crystal & system & method & remark & result \\
\hline
OH-terminated α-cristobalite SiO$_2$(101) with 4.9 OH nm⁻² as single silanols & reaction O-Mg(C5H5)* + H2 → O-MgH* + CpH (co-reactant's ligand exchange; following O-H* + MgCp2 → O-Mg(C5H5)* + CpH; the grafted Mg is bonded to one O and one OH of the surface), simulation cell of area 1.63 nm² & HSE06-D3(BJ)//r²SCAN+rVV10 & - & vacuum-aligned lowest empty level of the slab after reaction and purge of any gaseous product -1.48 eV \\
Ge(111) with a monolayer of H (one on each outermost Ge atom) & etch step (*Ge)GeBr3 + HF(g) + H2O(g) → *GeH + GeBr3F(g) + H2O(g) (HF breaking the last Ge-Ge back bond, with H2O as the proton's relay), in-plane cell area of 1.25 nm² & HSE06-D3(BJ)//r²SCAN+rVV10 & its k-points omit Γ, so the gap may be too wide & lowest unoccupied eigenvalue of the reacted slab, referenced to the vacuum level, with no gas-phase products present -3.05 eV \\